Computed values

Task: estimate the vdW-DF-cx result for Fe1 Ti1 (Pm3̄m).
Answer: magnetic moment per atom 0.00 μB per atom